Relaxed structures from a DFT study of W on Si's site at the C core of the basal 90° Shockley partial in SiC (P63mc)

They can include metastable forms and reference structures, such as a clean host or a free molecule. Learned potentials proposed many of the starting structures, and made any amorphous part.

The defect in the dipole's cell (C448Si447W, charge +2, net moment 2 μB), relaxed in r2SCAN:
896
Lattice="19.5304 -20.1947 -1.4829 17.7455 20.1947 1.5496 0 0 12.3107" pbc="T T T"
C 7.037 -2.945 -0.054
Si 5.343 -2.246 -0.076
C 19.098 -17.97 -0.024
Si 20.897 -17.344 -0.021
C 20.981 -15.451 0
C 15.687 -15.424 -0.009
Si 17.462 -14.8 -0.002
Si 22.773 -14.825 0.007
C 17.499 -12.908 0.017
C 22.814 -12.921 0.028
Si 15.737 -12.276 0.016
Si 21.041 -12.286 0.025
Si 26.385 -12.312 0.047
C 10.429 -10.414 0.023
C 15.737 -10.398 0.032
C 21.052 -10.391 0.041
Si 13.965 -9.782 0.031
Si 19.273 -9.761 0.04
Si 24.618 -9.748 0.05
C 8.649 -7.949 0.009
C 13.944 -7.904 0.047
Si 10.422 -7.361 0.036
C 31.81 -5.316 0.029
Si 6.945 -4.834 -0.018
Si 28.178 -4.585 0.036
C 33.729 -2.81 0
C 28.168 -2.607 0.002
Si 31.962 -2.154 -0.017
C 26.399 -10.396 0.052
C 19.252 -7.864 0.056
C 24.616 -7.831 0.063
C 29.972 -7.826 0.051
Si 15.701 -7.265 0.054
Si 21.024 -7.232 0.063
Si 26.398 -7.181 0.065
C 10.419 -5.507 0.053
C 15.651 -5.381 0.074
C 20.971 -5.339 0.082
C 26.384 -5.258 0.078
Si 12.161 -4.848 0.065
Si 17.399 -4.732 0.081
Si 22.74 -4.695 0.09
C 12.128 -2.97 0.091
C 17.287 -2.838 0.101
C 22.626 -2.799 0.119
Si 10.369 -2.493 0.071
Si 15.495 -2.228 0.105
Si 20.798 -2.189 0.11
Si 26.233 -2.087 0.129
C 10.332 -0.642 0.137
C 15.271 -0.34 0.129
C 20.585 -0.304 0.129
Si 18.776 0.322 0.116
Si 13.449 0.264 0.154
Si 24.049 0.376 0.186
C 25.861 -0.221 0.298
C 29.6 -0.198 1.306
C 8.196 -0.479 1.386
C 2.921 -0.317 1.432
Si 4.744 0.294 1.402
Si 31.409 0.394 1.434
Si 18.243 -17.331 1.517
C 23.653 -15.47 1.544
C 18.326 -15.442 1.535
Si 14.834 -14.774 1.532
Si 20.109 -14.811 1.541
Si 7.769 -7.345 1.542
C 7.785 -5.484 1.53
C 4.438 -2.87 1.469
C 30.993 -2.759 1.534
Si 7.891 -2.348 1.493
Si 2.709 -2.213 1.467
Si 34.664 -2.187 1.533
Si 29.203 -2.064 1.503
C 34.869 -0.292 1.498
Si 36.677 0.334 1.512
C 4.934 2.184 1.453
C 31.582 2.277 1.504
Si 6.767 2.774 1.463
Si 33.36 2.886 1.519
Si 28.167 3.026 1.528
C 6.817 4.678 1.503
C 28.179 4.87 1.542
Si 8.618 5.296 1.55
Si 29.949 5.454 1.542
C 8.635 7.222 1.55
C 12.206 9.778 1.548
Si 10.429 10.438 1.542
C 15.799 12.311 1.532
C 21.103 12.289 1.54
Si 17.584 12.933 1.531
Si 22.875 12.894 1.542
Si 12.241 12.973 1.529
C 17.643 14.826 1.513
C 22.918 14.776 1.523
Si 14.097 15.484 1.507
Si 19.434 15.453 1.511
C 19.552 17.351 1.485
Si 17.807 17.996 1.482
C 14.856 -12.894 1.552
C 20.151 -12.913 1.56
C 25.487 -12.943 1.58
Si 13.092 -12.271 1.552
Si 18.383 -12.283 1.559
Si 23.71 -12.293 1.572
C 13.088 -10.406 1.567
C 18.389 -10.395 1.575
C 23.725 -10.389 1.585
Si 11.314 -9.807 1.565
Si 16.615 -9.767 1.575
Si 21.942 -9.755 1.584
Si 27.29 -9.748 1.594
C 11.303 -7.945 1.575
C 16.591 -7.878 1.591
C 21.929 -7.851 1.599
C 27.296 -7.82 1.6
Si 13.058 -7.307 1.589
Si 18.355 -7.245 1.598
Si 23.707 -7.212 1.605
Si 29.079 -7.174 1.589
C 13.025 -5.433 1.612
C 18.299 -5.357 1.617
C 23.667 -5.311 1.623
C 29.092 -5.238 1.576
Si 9.545 -4.909 1.59
Si 14.762 -4.765 1.617
Si 20.057 -4.716 1.624
Si 25.446 -4.65 1.628
Si 30.922 -4.663 1.565
C 9.571 -3.052 1.624
C 14.661 -2.873 1.641
C 19.939 -2.821 1.646
Si 18.131 -2.204 1.643
C 10.441 2.154 1.592
C 15.939 2.198 1.633
C 21.253 2.23 1.637
C 26.434 2.389 1.636
Si 12.329 2.774 1.62
Si 17.704 2.837 1.628
Si 22.987 2.881 1.64
C 12.227 4.667 1.589
C 17.615 4.725 1.603
C 22.923 4.762 1.607
Si 14.024 5.331 1.592
Si 19.38 5.367 1.602
Si 24.663 5.435 1.595
C 13.989 7.237 1.572
C 19.339 7.258 1.581
C 24.644 7.302 1.578
C 29.954 7.321 1.56
Si 12.203 7.867 1.564
Si 17.559 7.881 1.576
Si 22.869 7.898 1.579
Si 28.18 7.924 1.563
C 17.55 9.772 1.557
C 22.857 9.769 1.565
Si 15.777 10.408 1.55
Si 21.09 10.401 1.558
Si 26.397 10.382 1.567
C 25.356 -2.747 1.664
Si 12.881 -2.292 1.652
Si 23.492 -2.161 1.662
C 12.55 -0.422 1.71
C 17.924 -0.318 1.656
C 23.232 -0.28 1.712
Si 16.109 0.306 1.663
Si 21.424 0.34 1.671
W 10.417 0.183 1.821
Si 26.615 0.549 1.872
Si 28.841 0.556 2.816
Si 7.344 0.223 2.892
C 7.004 -2.983 3.018
Si 5.315 -2.258 3.009
C 5.534 -0.356 2.954
C 32.223 -0.264 2.985
Si 2.061 0.321 2.981
Si 34.031 0.352 3.032
C 7.639 2.116 3.022
C 2.234 2.212 2.999
C 29.008 2.395 3.045
Si 4.046 2.829 2.999
Si 30.769 2.95 3.049
Si 5.923 5.338 3.044
C 14.973 14.842 3.05
Si 16.776 15.465 3.048
C 16.89 17.364 3.025
C 19.097 -17.97 3.055
Si 20.895 -17.345 3.059
C 20.981 -15.451 3.078
C 15.687 -15.424 3.068
Si 17.463 -14.8 3.076
Si 22.772 -14.825 3.086
C 17.499 -12.909 3.094
C 22.813 -12.92 3.106
Si 15.737 -12.276 3.094
Si 21.04 -12.286 3.103
Si 26.384 -12.311 3.126
C 10.428 -10.414 3.101
C 15.737 -10.398 3.11
C 21.052 -10.391 3.119
C 26.398 -10.395 3.13
Si 13.965 -9.782 3.109
Si 19.273 -9.761 3.118
Si 24.618 -9.748 3.128
C 8.648 -7.948 3.086
C 13.944 -7.904 3.125
C 19.252 -7.864 3.134
C 24.616 -7.831 3.141
C 29.972 -7.826 3.128
Si 10.419 -7.356 3.111
Si 15.7 -7.264 3.133
Si 21.024 -7.232 3.14
Si 26.399 -7.181 3.143
C 10.409 -5.499 3.13
C 31.81 -5.316 3.107
Si 6.93 -4.853 3.056
Si 28.179 -4.584 3.113
C 33.73 -2.81 3.077
C 28.168 -2.607 3.079
Si 31.962 -2.155 3.06
C 34.201 2.239 3.056
C 9.515 4.635 3.112
C 14.932 4.705 3.137
C 20.277 4.738 3.145
C 25.547 4.833 3.134
C 30.811 4.818 3.075
Si 11.316 5.299 3.125
Si 16.71 5.353 3.136
Si 22.03 5.385 3.142
Si 27.301 5.471 3.092
C 11.308 7.218 3.103
C 16.67 7.25 3.116
C 21.996 7.269 3.121
C 27.295 7.328 3.1
Si 9.528 7.868 3.091
Si 14.884 7.873 3.11
Si 20.22 7.886 3.117
Si 25.52 7.916 3.113
C 9.536 9.788 3.081
C 14.881 9.772 3.091
C 20.208 9.769 3.099
C 25.511 9.776 3.107
Si 13.105 10.417 3.085
Si 18.438 10.405 3.093
Si 23.738 10.39 3.101
C 13.126 12.329 3.07
C 18.458 12.301 3.074
C 23.742 12.265 3.085
Si 14.919 12.944 3.067
Si 20.234 12.92 3.074
C 20.289 14.81 3.055
Si 22.07 15.425 3.054
C 15.649 -5.379 3.154
C 20.971 -5.339 3.159
C 26.384 -5.258 3.156
Si 12.141 -4.827 3.153
Si 17.396 -4.731 3.159
Si 22.74 -4.695 3.168
C 12.077 -2.935 3.192
C 17.278 -2.836 3.179
C 22.626 -2.799 3.196
Si 10.307 -2.43 3.219
Si 15.482 -2.225 3.183
Si 20.798 -2.189 3.188
Si 26.233 -2.086 3.206
C 15.234 -0.338 3.201
C 20.585 -0.304 3.205
Si 13.386 0.267 3.243
Si 18.774 0.323 3.192
C 13.231 2.163 3.173
C 18.608 2.214 3.17
C 23.87 2.262 3.185
Si 9.485 2.719 3.164
Si 15.019 2.814 3.165
Si 20.359 2.853 3.171
Si 25.57 2.976 3.172
Si 24.05 0.376 3.263
C 25.861 -0.221 3.375
C 9.695 -0.583 3.623
C 8.221 -0.586 4.28
C 29.6 -0.198 4.383
C 2.897 -0.318 4.525
Si 4.703 0.297 4.503
Si 31.409 0.394 4.511
C 4.915 2.188 4.541
C 17.995 19.891 4.535
Si 18.242 -17.331 4.596
C 23.65 -15.467 4.625
C 18.326 -15.442 4.613
Si 14.833 -14.774 4.61
Si 20.108 -14.811 4.62
C 14.856 -12.894 4.629
C 20.15 -12.913 4.638
Si 13.092 -12.271 4.629
Si 18.383 -12.283 4.637
C 13.088 -10.406 4.644
Si 11.313 -9.806 4.641
C 11.302 -7.943 4.65
Si 7.765 -7.352 4.621
C 7.777 -5.494 4.609
Si 30.922 -4.663 4.643
C 4.425 -2.879 4.553
C 30.993 -2.758 4.611
Si 7.852 -2.417 4.561
Si 2.7 -2.215 4.551
Si 34.664 -2.187 4.611
Si 29.203 -2.063 4.58
C 34.868 -0.292 4.577
Si 36.676 0.334 4.593
C 31.583 2.277 4.581
Si 6.745 2.786 4.558
Si 33.361 2.885 4.596
Si 28.167 3.026 4.605
C 6.809 4.687 4.588
C 28.179 4.87 4.62
Si 8.614 5.298 4.642
Si 29.949 5.454 4.619
C 8.633 7.223 4.63
C 29.954 7.321 4.638
Si 12.204 7.865 4.642
Si 28.18 7.924 4.641
C 12.206 9.778 4.625
C 17.55 9.771 4.634
C 22.857 9.769 4.641
Si 10.429 10.438 4.619
Si 15.776 10.408 4.627
Si 21.088 10.398 4.635
Si 26.397 10.382 4.645
C 15.799 12.31 4.609
C 21.099 12.285 4.617
Si 17.583 12.932 4.609
Si 22.87 12.888 4.62
Si 12.241 12.973 4.606
C 17.642 14.826 4.59
C 22.906 14.765 4.601
Si 14.097 15.484 4.585
Si 19.432 15.452 4.589
C 19.55 17.351 4.563
Si 17.805 17.995 4.56
C 25.485 -12.941 4.66
Si 23.709 -12.292 4.651
C 18.389 -10.395 4.653
C 23.724 -10.388 4.663
Si 16.615 -9.767 4.652
Si 21.942 -9.755 4.661
Si 27.29 -9.747 4.672
C 16.591 -7.877 4.669
C 21.929 -7.851 4.677
C 27.296 -7.819 4.678
Si 13.056 -7.302 4.664
Si 18.355 -7.245 4.675
Si 23.707 -7.211 4.682
Si 29.079 -7.174 4.666
C 13.021 -5.426 4.687
C 18.299 -5.356 4.694
C 23.668 -5.31 4.701
C 29.092 -5.238 4.654
Si 9.54 -4.925 4.678
Si 14.755 -4.757 4.694
Si 20.057 -4.715 4.701
Si 25.446 -4.65 4.705
C 9.542 -3.087 4.739
C 14.648 -2.86 4.72
C 19.938 -2.821 4.722
C 25.357 -2.746 4.742
Si 12.863 -2.268 4.74
Si 18.129 -2.203 4.718
Si 23.492 -2.161 4.739
C 17.919 -0.317 4.727
Si 16.1 0.308 4.732
Si 21.425 0.341 4.747
C 10.495 2.096 4.708
C 15.936 2.2 4.706
C 21.253 2.23 4.714
C 26.434 2.389 4.713
Si 12.299 2.776 4.706
Si 17.703 2.837 4.703
Si 22.988 2.882 4.717
C 12.233 4.673 4.669
C 17.614 4.725 4.68
C 22.923 4.762 4.684
Si 14.021 5.333 4.671
Si 19.38 5.367 4.679
Si 24.664 5.435 4.672
C 13.991 7.239 4.651
C 19.339 7.258 4.658
C 24.644 7.303 4.655
Si 17.559 7.881 4.652
Si 22.869 7.897 4.656
C 12.538 -0.382 4.81
C 23.233 -0.28 4.789
Si 26.614 0.549 4.949
Si 10.672 0.203 4.977
Si 7.448 0.204 5.888
Si 28.841 0.556 5.892
C 5.592 -0.361 5.999
C 19.096 -17.97 6.135
Si 20.894 -17.343 6.14
C 15.687 -15.424 6.146
Si 6.927 -4.863 6.139
C 6.994 -2.993 6.105
Si 5.317 -2.258 6.083
Si 31.962 -2.155 6.138
C 32.222 -0.264 6.064
Si 2.053 0.323 6.069
Si 34.031 0.352 6.111
C 7.67 2.105 6.07
C 2.229 2.214 6.082
C 34.2 2.239 6.134
C 29.008 2.395 6.123
Si 4.04 2.832 6.083
Si 30.769 2.949 6.127
Si 5.921 5.341 6.126
C 13.125 12.329 6.147
Si 14.919 12.944 6.145
C 14.973 14.842 6.127
C 20.285 14.807 6.133
Si 22.064 15.418 6.134
Si 16.776 15.465 6.126
C 16.89 17.364 6.104
C 20.979 -15.45 6.157
Si 17.462 -14.8 6.154
Si 22.77 -14.824 6.165
C 17.499 -12.908 6.172
C 22.812 -12.92 6.185
Si 15.737 -12.276 6.171
Si 21.04 -12.285 6.181
Si 26.386 -12.31 6.204
C 10.429 -10.415 6.178
C 15.737 -10.398 6.187
C 21.052 -10.391 6.196
C 26.398 -10.395 6.208
Si 13.965 -9.781 6.186
Si 19.273 -9.761 6.195
Si 24.618 -9.747 6.206
C 8.648 -7.951 6.165
C 13.944 -7.903 6.2
C 19.253 -7.864 6.211
C 24.616 -7.831 6.219
C 29.973 -7.825 6.206
Si 10.421 -7.361 6.19
Si 15.7 -7.262 6.208
Si 21.024 -7.232 6.218
Si 26.398 -7.181 6.22
C 10.414 -5.511 6.211
C 15.649 -5.377 6.228
C 20.972 -5.339 6.236
C 26.384 -5.258 6.234
C 31.81 -5.316 6.185
Si 12.141 -4.825 6.23
Si 17.397 -4.73 6.235
Si 22.74 -4.695 6.245
Si 28.179 -4.584 6.191
C 33.73 -2.81 6.155
C 28.168 -2.607 6.157
C 13.243 2.17 6.249
C 18.609 2.215 6.245
Si 9.53 2.701 6.215
Si 15.022 2.819 6.241
Si 20.36 2.854 6.247
Si 25.57 2.975 6.25
C 9.522 4.63 6.19
C 14.936 4.709 6.214
C 20.277 4.738 6.222
C 25.547 4.833 6.212
C 30.811 4.818 6.153
Si 11.318 5.301 6.202
Si 16.711 5.355 6.214
Si 22.031 5.385 6.219
Si 27.301 5.47 6.169
C 11.309 7.221 6.182
C 16.671 7.252 6.194
C 21.997 7.269 6.198
C 27.295 7.328 6.178
Si 9.529 7.87 6.169
Si 14.886 7.875 6.187
Si 20.22 7.885 6.194
Si 25.52 7.915 6.19
C 9.536 9.79 6.159
C 14.882 9.773 6.169
C 20.207 9.768 6.177
C 25.511 9.775 6.184
Si 13.105 10.417 6.162
Si 18.437 10.404 6.17
Si 23.737 10.387 6.179
C 18.456 12.3 6.151
C 23.738 12.26 6.163
Si 20.232 12.918 6.152
C 12.081 -2.936 6.27
C 17.281 -2.836 6.254
C 22.627 -2.799 6.273
Si 10.317 -2.41 6.302
Si 15.486 -2.222 6.258
Si 20.799 -2.189 6.263
Si 26.233 -2.087 6.284
C 15.252 -0.335 6.277
C 20.587 -0.304 6.279
Si 13.423 0.278 6.317
Si 18.778 0.324 6.263
Si 24.049 0.376 6.341
C 23.87 2.262 6.262
C 25.861 -0.221 6.453
C 9.879 -0.577 6.606
C 8.307 -0.561 7.294
C 29.598 -0.198 7.461
C 4.431 -2.875 7.632
Si 7.888 -2.396 7.617
Si 2.706 -2.214 7.629
C 2.924 -0.317 7.596
Si 4.75 0.294 7.564
Si 31.408 0.394 7.589
C 4.931 2.185 7.611
Si 6.769 2.772 7.618
C 19.547 17.349 7.645
Si 17.803 17.995 7.641
C 17.991 19.891 7.619
Si 18.241 -17.33 7.674
C 23.653 -15.47 7.7
C 18.325 -15.441 7.691
Si 14.834 -14.774 7.688
Si 20.107 -14.81 7.698
C 14.857 -12.895 7.707
C 20.15 -12.913 7.716
C 25.486 -12.943 7.736
Si 13.092 -12.272 7.707
Si 18.383 -12.283 7.715
Si 23.71 -12.293 7.728
C 13.089 -10.408 7.721
C 18.389 -10.395 7.73
C 23.725 -10.389 7.74
Si 11.315 -9.809 7.719
Si 16.615 -9.767 7.729
Si 21.942 -9.755 7.739
Si 27.29 -9.746 7.749
C 11.305 -7.949 7.727
C 16.591 -7.877 7.744
Si 7.766 -7.353 7.7
Si 13.058 -7.304 7.74
Si 29.079 -7.174 7.744
C 7.78 -5.497 7.687
C 29.092 -5.238 7.732
Si 30.922 -4.663 7.72
C 30.993 -2.758 7.689
Si 34.664 -2.187 7.69
Si 29.202 -2.064 7.658
C 34.867 -0.292 7.656
Si 36.675 0.335 7.674
C 31.582 2.277 7.659
Si 33.36 2.886 7.674
Si 28.167 3.026 7.682
C 6.816 4.679 7.66
C 12.239 4.675 7.746
C 28.179 4.869 7.697
Si 8.621 5.296 7.712
Si 14.024 5.336 7.747
Si 24.663 5.434 7.75
Si 29.949 5.454 7.696
C 8.634 7.224 7.706
C 13.993 7.241 7.728
C 19.341 7.259 7.736
C 24.644 7.302 7.733
C 29.954 7.32 7.715
Si 12.205 7.868 7.719
Si 17.56 7.882 7.73
Si 22.869 7.897 7.734
Si 28.18 7.923 7.718
C 12.207 9.779 7.703
C 17.55 9.772 7.712
C 22.856 9.767 7.72
Si 10.43 10.44 7.697
Si 15.777 10.409 7.705
Si 21.087 10.397 7.713
Si 26.397 10.38 7.723
C 15.798 12.311 7.687
C 21.097 12.283 7.695
Si 17.583 12.932 7.687
Si 22.868 12.884 7.698
Si 12.241 12.974 7.684
C 17.641 14.825 7.669
C 22.903 14.76 7.68
Si 14.097 15.484 7.663
Si 19.431 15.451 7.668
C 21.929 -7.851 7.754
C 27.296 -7.819 7.756
Si 18.355 -7.245 7.752
Si 23.707 -7.211 7.76
C 13.025 -5.429 7.761
C 18.3 -5.357 7.769
C 23.667 -5.31 7.778
Si 9.543 -4.926 7.751
Si 14.759 -4.758 7.77
Si 20.059 -4.716 7.778
Si 25.446 -4.65 7.783
C 9.558 -3.094 7.808
C 14.661 -2.863 7.795
C 19.942 -2.822 7.798
C 25.357 -2.746 7.819
Si 12.88 -2.266 7.811
Si 18.136 -2.204 7.792
Si 23.492 -2.161 7.817
C 17.935 -0.317 7.801
Si 16.128 0.309 7.801
Si 21.423 0.34 7.825
C 10.514 2.089 7.783
C 15.945 2.202 7.781
C 21.252 2.23 7.792
C 26.434 2.389 7.791
Si 12.31 2.776 7.779
Si 17.707 2.84 7.779
Si 22.987 2.881 7.794
C 17.618 4.727 7.757
C 22.923 4.762 7.762
Si 19.381 5.368 7.756
C 12.59 -0.377 7.884
C 23.232 -0.28 7.866
Si 10.716 0.19 8.015
Si 26.613 0.549 8.026
Si 7.509 0.21 8.958
Si 28.841 0.556 8.971
C 5.634 -0.357 9.07
C 32.22 -0.264 9.141
Si 2.072 0.322 9.142
C 7.691 2.109 9.143
C 19.098 -17.969 9.21
Si 20.897 -17.343 9.214
C 20.98 -15.45 9.233
C 15.687 -15.424 9.224
Si 17.462 -14.8 9.232
Si 22.772 -14.825 9.241
C 17.499 -12.908 9.25
Si 15.737 -12.276 9.249
C 8.649 -7.951 9.243
Si 6.936 -4.85 9.212
C 7.018 -2.971 9.173
C 33.729 -2.81 9.233
C 28.168 -2.608 9.234
Si 5.335 -2.251 9.155
Si 31.961 -2.155 9.216
Si 34.029 0.352 9.188
C 2.236 2.214 9.157
C 34.199 2.24 9.212
C 29.007 2.395 9.201
Si 4.05 2.828 9.155
Si 30.768 2.95 9.205
C 30.811 4.818 9.231
Si 5.924 5.336 9.198
Si 27.301 5.47 9.247
Si 9.53 7.872 9.244
C 9.537 9.792 9.236
C 14.882 9.774 9.247
Si 13.105 10.418 9.24
Si 18.438 10.405 9.248
C 13.126 12.33 9.225
C 18.456 12.3 9.229
C 23.739 12.26 9.241
Si 14.919 12.945 9.223
Si 20.232 12.919 9.23
C 14.973 14.842 9.206
C 20.287 14.808 9.212
Si 22.066 15.421 9.212
Si 16.776 15.465 9.205
C 16.889 17.364 9.184
C 22.813 -12.921 9.262
Si 21.04 -12.286 9.259
Si 26.385 -12.309 9.279
C 10.429 -10.415 9.256
C 15.738 -10.398 9.264
C 21.052 -10.391 9.274
C 26.398 -10.394 9.285
Si 13.966 -9.783 9.263
Si 19.273 -9.761 9.273
Si 24.618 -9.747 9.283
C 13.946 -7.906 9.276
C 19.252 -7.864 9.289
C 24.615 -7.83 9.296
C 29.972 -7.825 9.284
Si 10.424 -7.366 9.265
Si 15.702 -7.264 9.285
Si 21.024 -7.232 9.296
Si 26.398 -7.181 9.298
C 10.42 -5.519 9.282
C 15.653 -5.38 9.303
C 20.972 -5.339 9.314
C 26.383 -5.258 9.311
C 31.81 -5.316 9.262
Si 12.148 -4.832 9.302
Si 17.401 -4.732 9.311
Si 22.74 -4.695 9.323
Si 28.178 -4.584 9.269
C 12.098 -2.944 9.338
C 17.293 -2.839 9.33
Si 15.504 -2.224 9.33
Si 20.799 -2.19 9.342
C 15.297 -0.336 9.344
Si 18.778 0.323 9.344
C 13.262 2.174 9.324
C 18.609 2.214 9.324
C 23.87 2.262 9.34
Si 9.549 2.708 9.27
Si 15.034 2.825 9.316
Si 20.359 2.853 9.326
Si 25.57 2.975 9.328
C 9.529 4.635 9.262
C 14.941 4.714 9.291
C 20.277 4.738 9.3
C 25.547 4.833 9.29
Si 11.323 5.306 9.274
Si 16.715 5.358 9.291
Si 22.031 5.385 9.297
C 11.311 7.225 9.259
C 16.673 7.254 9.272
C 21.997 7.269 9.276
C 27.295 7.328 9.255
Si 14.887 7.876 9.264
Si 20.22 7.886 9.273
Si 25.52 7.915 9.268
C 20.207 9.768 9.255
C 25.511 9.774 9.263
Si 23.737 10.387 9.257
C 22.627 -2.799 9.351
Si 10.338 -2.418 9.358
Si 26.233 -2.087 9.362
C 20.586 -0.304 9.359
Si 13.496 0.283 9.363
Si 24.049 0.376 9.419
C 25.862 -0.221 9.531
C 9.933 -0.579 9.637
C 8.365 -0.547 10.395
C 29.597 -0.198 10.539
Si 4.778 0.294 10.638
Si 18.242 -17.331 10.75
C 4.444 -2.869 10.706
Si 7.91 -2.382 10.692
Si 2.716 -2.212 10.704
Si 29.202 -2.064 10.736
C 2.941 -0.316 10.672
C 34.868 -0.291 10.732
Si 36.677 0.335 10.747
Si 31.408 0.395 10.667
C 4.94 2.185 10.686
C 31.582 2.277 10.737
Si 6.774 2.769 10.687
C 6.819 4.677 10.734
C 17.643 14.826 10.747
Si 14.097 15.484 10.741
Si 19.434 15.453 10.746
C 19.552 17.351 10.723
Si 17.807 17.996 10.718
C 18.002 19.892 10.695
C 23.655 -15.471 10.776
C 18.326 -15.441 10.768
Si 14.833 -14.774 10.765
Si 20.108 -14.811 10.774
C 14.857 -12.894 10.785
C 20.15 -12.913 10.794
C 25.487 -12.944 10.812
Si 13.092 -12.271 10.785
Si 18.383 -12.283 10.792
Si 23.71 -12.294 10.805
C 13.089 -10.407 10.799
C 18.39 -10.395 10.808
C 23.725 -10.389 10.818
Si 11.314 -9.808 10.798
Si 16.615 -9.767 10.807
Si 21.942 -9.755 10.817
Si 27.29 -9.747 10.827
C 11.305 -7.947 10.807
C 16.591 -7.878 10.823
C 21.929 -7.851 10.832
C 27.296 -7.819 10.833
Si 7.765 -7.351 10.777
Si 13.061 -7.309 10.816
Si 18.355 -7.246 10.83
Si 23.707 -7.211 10.838
Si 29.079 -7.174 10.822
C 7.779 -5.492 10.764
C 13.032 -5.438 10.834
C 18.3 -5.357 10.849
C 29.091 -5.238 10.81
Si 9.546 -4.941 10.816
Si 14.767 -4.763 10.845
Si 30.922 -4.663 10.798
C 30.992 -2.758 10.767
Si 34.664 -2.186 10.767
C 10.54 2.1 10.84
Si 12.328 2.792 10.849
Si 33.36 2.886 10.752
Si 28.167 3.026 10.761
C 12.246 4.683 10.822
C 17.617 4.726 10.836
C 22.923 4.762 10.84
C 28.179 4.869 10.775
Si 8.619 5.305 10.777
Si 14.029 5.34 10.824
Si 19.381 5.367 10.835
Si 24.663 5.434 10.828
Si 29.949 5.454 10.774
C 8.634 7.228 10.781
C 13.994 7.243 10.805
C 19.34 7.259 10.815
C 24.644 7.302 10.811
C 29.954 7.32 10.793
Si 12.206 7.869 10.796
Si 17.56 7.882 10.809
Si 22.869 7.897 10.812
Si 28.18 7.923 10.796
C 12.207 9.78 10.781
C 17.551 9.772 10.791
C 22.857 9.768 10.798
Si 10.43 10.439 10.775
Si 15.777 10.409 10.783
Si 21.089 10.399 10.791
Si 26.397 10.38 10.801
C 15.799 12.311 10.765
C 21.1 12.286 10.773
Si 17.584 12.932 10.765
Si 22.871 12.889 10.775
Si 12.241 12.974 10.762
C 22.91 14.768 10.757
C 23.667 -5.31 10.856
Si 20.058 -4.716 10.857
Si 25.446 -4.65 10.861
C 9.566 -3.115 10.854
C 14.679 -2.869 10.867
C 19.942 -2.822 10.878
C 25.356 -2.746 10.897
Si 12.908 -2.279 10.87
Si 18.135 -2.205 10.874
Si 23.492 -2.161 10.895
C 12.69 -0.382 10.907
C 17.933 -0.319 10.886
C 23.232 -0.28 10.945
Si 10.896 0.223 10.934
Si 16.123 0.307 10.889
Si 21.423 0.34 10.904
C 15.943 2.2 10.864
C 21.252 2.229 10.87
C 26.434 2.389 10.869
Si 17.707 2.838 10.86
Si 22.987 2.881 10.873
Si 26.613 0.549 11.105
Si 7.557 0.212 12.094
Si 28.841 0.556 12.05
C 5.652 -0.354 12.16
C 32.222 -0.264 12.218
Si 2.068 0.323 12.211
C 7.694 2.117 12.221
C 2.237 2.214 12.231
Si 4.051 2.828 12.229
Si 34.03 0.352 12.265
C 34.2 2.24 12.289
C 29.007 2.395 12.279
Si 9.522 2.737 12.299
Si 30.768 2.95 12.283
C 9.524 4.648 12.326
C 30.811 4.818 12.309
Si 5.926 5.335 12.273
Si 11.321 5.307 12.347
Si 27.301 5.471 12.325
C 11.311 7.223 12.336
C 16.671 7.252 12.35
C 27.295 7.328 12.333
Si 9.53 7.87 12.322
Si 14.886 7.875 12.343
Si 25.52 7.915 12.346
C 9.537 9.79 12.314
C 14.882 9.773 12.325
C 20.208 9.77 12.333
C 25.511 9.775 12.341
Si 13.105 10.417 12.318
Si 18.438 10.405 12.326
Si 23.737 10.388 12.334
C 13.126 12.329 12.303
C 18.458 12.301 12.307
C 23.739 12.262 12.318
Si 14.919 12.945 12.301
Si 20.235 12.921 12.308
C 14.973 14.842 12.283
C 20.291 14.811 12.289
Si 22.073 15.427 12.288
Si 16.776 15.465 12.282
C 16.89 17.364 12.26
C 13.246 2.162 12.408
C 18.608 2.214 12.404
C 23.87 2.262 12.418
Si 15.029 2.817 12.398
Si 20.359 2.853 12.404
Si 25.57 2.975 12.406
C 14.936 4.707 12.37
C 20.277 4.738 12.379
C 25.547 4.833 12.368
Si 16.713 5.354 12.37
Si 22.031 5.385 12.375
C 21.997 7.269 12.354
Si 20.22 7.886 12.351
C 18 19.892 13.767
